Task: estimate the MS0 result for a nanosheet of ZnSnS₂ in P6₃mc (2 layers) (remark: doubtful).
Answer: vacuum work function 3.29 eV

Task: estimate the HSE06 result for Si at the Ga position (site 3 of 4) in Ga₄In₃P₅As₂ in R3m (1 in 12).
Answer: calculated largest gap near EF 0.490 eV and calculated E_LUMO − E_HOMO 0.000 eV

Q: What does HSE06 give for the (110) surface of VPd2Ag in P4/mmm (5.9 Å film)?
A: The calculated band gap Eg is 0.00 eV.

Task: estimate the SCAN+rVV10 result for neutral interstitial Y in ScY₃Ca₄Te₈ in R3̄m (32-atom cell).
Answer: D(E) averaged from about 0.4 eV below to about 0.4 eV above EF 0.529 states/eV per atom

Q: What does vdW-DF2 give for Ga at the Ge position (6-fold site) in SrGe₂O₅ in C2/c (1 in 8) (remark: doubtful: it includes the strain energy of another functional's geometry)?
A: The substitution energy is 0.63 eV.

Q: What does vdW-DF-C09 give for Rh4NiPdZn6 in I4/mmm (remark: doubtful: it includes the strain energy of another functional's geometry)?
A: The enthalpy of formation is -0.48 eV/atom.

Task: estimate the TASK result for Sr4SnS5 in I4/m.
Answer: median optical transition energy 6.104 eV

Q: What does PET-MAD-S 1.6 (machine-learned potential) give for a neutral vacancy on the Ga sublattice (site 1 of 3) in ordered BaMg₀.₅Zn₁.₅Ga₂ in P4̄m2 (30-atom cell, from the pure elements)?
A: The defect formation enthalpy ΔHf is 0.91 eV.